Calculated properties

At the r²SCAN level, the (001) surface of MgZn2 (C2/c) (4.8 Å film) shows an avg. NN distance r$_{NN}$ of 2.739 angstrom, a slab thickness between the outermost nuclei of 2.889 angstrom and a minimum nearest-neighbour distance of 2.717 angstrom. According to HSE06, monoclinic calcium metaniobate (010) (C2/m) (3.8 Å film) has an avg. NN distance r$_{NN}$ of 1.870 angstrom, a slab thickness between the outermost nuclei of 2.761 angstrom and a minimum nearest-neighbour distance of 1.777 angstrom. According to r²SCAN, the (110) surface of Ru2CuAl3 (P4/mmm) (8.6 Å film) has an avg. NN distance r$_{NN}$ of 2.521 angstrom, a slab thickness between the outermost nuclei of 6.553 angstrom and a minimum nearest-neighbour distance of 2.453 angstrom. According to GGA-PBEsol, monoclinic tungsten trioxide (Cc) (remark: doubtful) has an avg. NN distance r$_{NN}$ of 1.818 angstrom and a mean bond length at the W site for 3-fold coordination of 1.819 angstrom. According to r²SCAN, 9R lithium (0001) (5.0 Å film) has an avg. NN distance r$_{NN}$ of 2.926 angstrom, a slab thickness between the outermost nuclei of 2.326 angstrom and a minimum nearest-neighbour distance of 2.926 angstrom. According to GGA-PBEsol, a (101)-oriented surface of tetragonal Co$_{2}$CuAl$_{3}$ intermetallic (P4/mmm) (13.4 Å film) has an avg. NN distance r$_{NN}$ of 2.432 angstrom, a slab thickness between the outermost nuclei of 12.45 angstrom and a minimum nearest-neighbour distance of 2.340 angstrom. At the HSE06 level, the (110) surface of Mg3BN3 (P4/mmm) (10.9 Å film) shows an avg. NN distance r$_{NN}$ of 1.742 angstrom, a slab thickness between the outermost nuclei of 8.836 angstrom and a minimum nearest-neighbour distance of 1.338 angstrom. At the r²SCAN level, a (110)-oriented surface of tetragonal yttrium nickel nitride (Y$_{2}$NiN$_{2}$) (I4/mmm) (9.7 Å film) shows an avg. NN distance r$_{NN}$ of 2.046 angstrom, a slab thickness between the outermost nuclei of 7.186 angstrom and a minimum nearest-neighbour distance of 1.882 angstrom. According to GGA-PBEsol, a slab model of the (100) surface of lanthanum palladium gold germanide (LaPdAuGe$_{2}$) (about 9 Å thick (on the ordered crystal's own axes), with Cd for the outermost Au) has an avg. NN distance r$_{NN}$ of 2.650 angstrom, a thickness excluding van der Waals radii of 7.489 angstrom and a substituent–host NN distance in the slab of 2.676 angstrom. At the r²SCAN level, the (11-20) surface of ScS (P63/mmc) (5.4 Å film) shows an avg. NN distance r$_{NN}$ of 2.468 angstrom, a slab thickness between the outermost nuclei of 3.832 angstrom and a minimum nearest-neighbour distance of 2.413 angstrom. At the GGA-PBEsol level, a slab model of the (110) surface of titanium ruthenium germanide (TiRu$_{2}$Ge) (about 8 Å thick, with Pb for the outermost Ge) shows an avg. NN distance r$_{NN}$ of 2.556 angstrom, a thickness excluding van der Waals radii of 7.681 angstrom and a substituent–host NN distance in the slab of 2.727 angstrom. At the r²SCAN level, a (0001)-oriented surface of hexagonal vanadium selenide (V$_{3}$Se$_{4}$) (P6$_{3}$/m) (6.6 Å film) shows an avg. NN distance r$_{NN}$ of 2.391 angstrom, a slab thickness between the outermost nuclei of 5.989 angstrom and a minimum nearest-neighbour distance of 2.317 angstrom. According to r²SCAN, the (100) surface of Rh3Pt7 (C2/m) (6.9 Å film) has an avg. NN distance r$_{NN}$ of 2.616 angstrom, a slab thickness between the outermost nuclei of 5.218 angstrom and a minimum nearest-neighbour distance of 2.589 angstrom. According to GGA-PBEsol, a slab model of the (110) surface of silver bromide (about 14 Å thick, with Cs for the outermost Ag) has an avg. NN distance r$_{NN}$ of 2.899 angstrom, a thickness excluding van der Waals radii of 16.91 angstrom and a substituent–host NN distance in the slab of 3.156 angstrom. According to r²SCAN, the (11-20) surface of LaAuGe (P-6m2) (4.4 Å film) has an avg. NN distance r$_{NN}$ of 2.762 angstrom, a slab thickness between the outermost nuclei of 2.279 angstrom and a minimum nearest-neighbour distance of 2.585 angstrom. According to r²SCAN, ζ-Ti$_{4}$N$_{3}$ (11$\bar{2}$0) (7.4 Å film) has an avg. NN distance r$_{NN}$ of 1.988 angstrom, a slab thickness between the outermost nuclei of 5.884 angstrom and a minimum nearest-neighbour distance of 1.892 angstrom. According to r²SCAN, the (001) surface of ScTi3 (Pmmn) (20.9 Å film) has an avg. NN distance r$_{NN}$ of 2.869 angstrom, a slab thickness between the outermost nuclei of 19.74 angstrom and a minimum nearest-neighbour distance of 2.770 angstrom. According to GGA-PBEsol, a (001) film of Ba3Sr (about 14 Å thick ({110} on the underlying cubic axes), with La for the outermost Ba) has an avg. NN distance r$_{NN}$ of 3.617 angstrom, a thickness excluding van der Waals radii of 10.51 angstrom and a substituent–host NN distance in the slab of 3.611 angstrom. At the r²SCAN level, the (10-10) surface of ScPtNiGa (P63mc) (10.8 Å film) shows an avg. NN distance r$_{NN}$ of 2.512 angstrom, a slab thickness between the outermost nuclei of 9.407 angstrom and a minimum nearest-neighbour distance of 2.382 angstrom. According to r²SCAN, a (110)-oriented surface of tetragonal Y$_{4}$Ag$_{3}$Zn intermetallic (P4/mmm) (5.0 Å film) has an avg. NN distance r$_{NN}$ of 2.930 angstrom, a slab thickness between the outermost nuclei of 2.589 angstrom and a minimum nearest-neighbour distance of 2.915 angstrom. According to r²SCAN, rhombohedral ordered Mg$_{0.4}$Zn$_{0.6}$S$_{0.2}$Se$_{0.8}$ (11$\bar{2}$0) (R3m) (6.0 Å film) has an avg. NN distance r$_{NN}$ of 2.400 angstrom, a slab thickness between the outermost nuclei of 4.506 angstrom and a minimum nearest-neighbour distance of 2.256 angstrom. At the GGA-PBEsol level, a slab model of the (110) surface of HfZrCSi (about 12 Å thick (on the ordered crystal's own axes), with Ti for the outermost Si) shows an avg. NN distance r$_{NN}$ of 2.425 angstrom, a thickness excluding van der Waals radii of 12.03 angstrom and a substituent–host NN distance in the slab of 2.708 angstrom. According to HSE06, cubic francium astatide (110) (Pm$\bar{3}$m) (6.6 Å film) has an avg. NN distance r$_{NN}$ of 4.059 angstrom, a slab thickness between the outermost nuclei of 3.378 angstrom and a minimum nearest-neighbour distance of 4.059 angstrom. At the GGA-PBEsol level, a slab model of the (110) surface of titanium molybdenum carbide (TiMoC) (about 8 Å thick, with Zr for the outermost Ti) shows an avg. NN distance r$_{NN}$ of 2.053 angstrom, a thickness excluding van der Waals radii of 6.405 angstrom and a substituent–host NN distance in the slab of 2.132 angstrom. According to r²SCAN, a (110)-oriented surface of tetragonal Pd$_{5}$Cu$_{4}$ intermetallic (I4/mmm) (22.7 Å film) has an avg. NN distance r$_{NN}$ of 2.625 angstrom, a slab thickness between the outermost nuclei of 21.00 angstrom and a minimum nearest-neighbour distance of 2.571 angstrom. At the r²SCAN level, the (10-11) surface of Fe2Ir3 (R-3m) (9.2 Å film) shows an avg. NN distance r$_{NN}$ of 2.538 angstrom, a slab thickness between the outermost nuclei of 8.430 angstrom and a minimum nearest-neighbour distance of 2.470 angstrom. At the r²SCAN level, a (100)-oriented surface of tetragonal Au$_{5}$Ag$_{2}$Cu intermetallic (I4/mmm) (8.0 Å film) shows an avg. NN distance r$_{NN}$ of 2.771 angstrom, a slab thickness between the outermost nuclei of 6.211 angstrom and a minimum nearest-neighbour distance of 2.672 angstrom. According to r²SCAN, a (100)-oriented surface of monoclinic Mg$_{3}$Ag$_{2}$Ga$_{9}$ intermetallic (C2/m) (12.0 Å film) has an avg. NN distance r$_{NN}$ of 2.660 angstrom, a slab thickness between the outermost nuclei of 10.76 angstrom and a minimum nearest-neighbour distance of 2.486 angstrom. According to GGA-PBEsol, a slab model of the (100) surface of ZrIn$_{3}$ intermetallic (about 11 Å thick, with Mg for the outermost In) has an avg. NN distance r$_{NN}$ of 2.975 angstrom, a thickness excluding van der Waals radii of 8.655 angstrom and a substituent–host NN distance in the slab of 2.988 angstrom. At the r2SCAN+rVV10 level, a 2D slab of rhombohedral thallium zirconium bromide (Tl$_{2}$ZrBr$_{6}$) (R$\bar{3}$) (1 layer) shows an avg. NN distance r$_{NN}$ of 2.779 angstrom, a thickness excluding van der Waals radii of 3.037 angstrom and an a of 7.464 angstrom. According to r²SCAN, rhombohedral Au$_{2}$SbTe (11$\bar{2}$0) (R$\bar{3}$m) (8.1 Å film) has an avg. NN distance r$_{NN}$ of 2.763 angstrom, a slab thickness between the outermost nuclei of 6.122 angstrom and a minimum nearest-neighbour distance of 2.702 angstrom. At the r²SCAN level, a (100)-oriented surface of tetragonal scandium hafnium silicide (ScHf$_{2}$Si$_{2}$) (P4/mbm) (7.0 Å film) shows an avg. NN distance r$_{NN}$ of 2.573 angstrom, a slab thickness between the outermost nuclei of 5.579 angstrom and a minimum nearest-neighbour distance of 2.370 angstrom.